DFT results

InGaZnO4 with an amorphous structure, Ga atom (bonded to 4 O; 3.97 Å from the defect) at interstitial H (charge -1; as H on metal; nearest metals Zn at 1.6 Å, In at 2.1 Å, Zn at 2.8 Å, In at 3.0 Å and Ga at 3.3 Å) by HSE06 on r2SCAN geometries (remark: such values missed their lab check; a learned potential made the glass; usually not the lowest form at this charge) => ⁷¹Ga QCC (C_Q) 6.4 MHz